Calculated properties

DFT-PBE run on CuCoAl2 (P4/mmm) finished: magnetization M = 0.11 μ_B/atom